Calculated properties

- w-BN in P63mc: MACE-MPA-0 (machine-learned potential) (remark: doubtful: it includes the strain energy of another functional's geometry) energy relative to the Fmm2 structure 87.65 meV/atom